Computed values

Calculations on a neutral vacancy on the platinum sublattice (site 3 of 3) in CuPt4Ca2Ge3 in P-4m2, no. 115 (30 atoms/cell) with HSE06 yield a DOS near E_F (about ±0.4 eV) of 0.396 states/eV per atom.
With optB88-vdW, we obtain for Al3Rh4Mg in P4/mmm, no. 123 a DOS near E_F (about ±0.4 eV) of 0.183 states/eV per atom.